- Pt4NiPd3Au4Ga4 [I4mm]: DFT-LDA (remark: doubtful: it includes the strain energy of another functional's geometry) mixing energy relative to PtPdAuGa and PtNiAuGa in the P4mm structure 10.12 meV/atom